At the r2SCAN meta-GGA level, Sr2NCl (space group P63/mmc) shows a density of 4.030 g/cm³, a mean distance to the nearest neighbour of 2.747 Å, a lattice constant a of 3.884 Å, a lattice constant c of 14.17 Å and a mean distance from the Sr site to its 3 nearest neighbours of 2.615 Å.
According to r2SCAN meta-GGA, KCaSb (space group P4/nmm) has a density of 2.834 g/cm³, a mean distance to the nearest neighbour of 3.287 Å, a lattice constant a of 5.334 Å, a lattice constant c of 8.275 Å and a mean distance from the Sb site to its 5 nearest neighbours of 3.236 Å.
According to r2SCAN meta-GGA, Ti4RuCu (space group P4/mmm, No. 123) has a density of 6.454 g/cm³, a mean distance to the nearest neighbour of 2.667 Å, a lattice constant a of 3.023 Å, a lattice constant c of 10.02 Å and a mean distance from the Cu site to its 12 nearest neighbours of 2.808 Å.
At the r2SCAN meta-GGA level, CaTlSbBr6 (space group P312, No. 149) shows a density of 4.176 g/cm³, a mean distance to the nearest neighbour of 2.887 Å, a lattice constant a of 7.383 Å, a lattice constant c of 7.123 Å and a mean distance from Br to its 2 nearest neighbours of 2.861 Å.
At the r2SCAN meta-GGA level, InAl3B2As6 (space group P3m1, No. 156) shows a density of 4.474 g/cm³, a mean distance to the nearest neighbour of 2.303 Å, a lattice constant a of 3.838 Å, a lattice constant c of 19.41 Å and a mean distance from the As site to its first shell of neighbours of 2.366 Å.
According to r2SCAN meta-GGA, LuTaO4 (space group Cmcm, No. 63) has a density of 7.462 g/cm³, a mean distance to the nearest neighbour of 1.900 Å, a lattice constant a of 6.075 Å, a lattice constant b of 8.916 Å, a lattice constant c of 6.901 Å and a mean distance from the Ta site to its 4 nearest neighbours of 1.854 Å. In the lab, LuTaO4 (phase not stated) shows a density of 9.75 g/cm³.
At the r2SCAN meta-GGA level, TaSi3CGe3 (space group R3m, No. 160) shows a density of 5.457 g/cm³, a mean distance to the nearest neighbour of 2.228 Å, a lattice constant a of 3.786 Å, a lattice constant c of 36.40 Å and a mean distance from the Ta site to its 3 nearest neighbours of 2.187 Å.
At the r²SCAN+rVV10 level, Ge2MoSiO6 (space group R3, No. 146) shows a density of 4.559 g/cm³, a mean distance to the nearest neighbour of 1.851 Å, a lattice constant a of 4.909 Å and a mean distance from Ge to its 3 nearest neighbours of 1.971 Å.